DFT results

Within r2SCAN+rVV10, Zn₂PaI₈ (C2/m, no. 12) is found to have an avg. Bader vol. (Zn) of 15.1 Å³, an avg. Bader vol. (Pa) of 22.3 Å³ and an avg. Bader vol. (I) of 51.9 Å³.
Within DFT-r2SCAN, Mn₁₃Fe₃ (Amm2, no. 38) is found to have a spontaneous magnetization of 0.50 T and a spin polarization P at the Fermi energy of -18 %.
Within DFT-r2SCAN, Ba₄TiN₄ (P1̄, no. 2) is found to have a nearest-neighbour bond length d(Ti–N) of 1.95 Å and a nearest-neighbour bond length d(Ba–N) of 2.64 Å.
Mg₃NiAu₄ (P4/mmm, no. 123) was studied in DFT-r2SCAN, where its abs. cross section per particle volume (small sphere in water, 400–700 nm) equals 13 μm²/μm³ and its abs. cross section per particle volume (small sphere in water, 700–1350 nm) equals 3.0 μm²/μm³.
Sr₅Ru₄O₁₅ (P3̄c1, no. 165) was studied in DFT-r2SCAN, where its occupation n_4d per Ru atom equals 5.6, its DOS-weighted average of E − E_VBM over occupied Ru 4d states equals -4.61 eV, its occupation n_2p per O atom equals 5.0 and its DOS-weighted average of E − E_VBM over occupied O 2p states equals -3.35 eV.
Within DFT-r2SCAN, Sc6Pd5Ga (Cmmm) is found to have a spectral width of the indefinite-permittivity range of 0.00 eV and an average imaginary part of the interband relative permittivity (800–2500 nm) of 22.
CaTiPt₂ (P4/mmm, no. 123) was studied in DFT-r2SCAN, where its modulus of rigidity equals 37.6 GPa, its E equals 102 GPa, its Poisson's ratio equals 0.35, its volumetric mass density equals 10.8 g/cm3, its K equals 116 GPa and its universal anisotropy index A^U equals 0.90.
InSiS3 (P-31m) was studied in r2SCAN+rVV10, where its first-order pressure coefficient of the electronic gap equals -54.3 meV/GPa, its theoretical ∂Eg/∂(ln V) equals 1.46 eV, its theoretical derivative of the smallest direct gap with respect to ln V equals -0.64 eV and its K equals 26.8 GPa.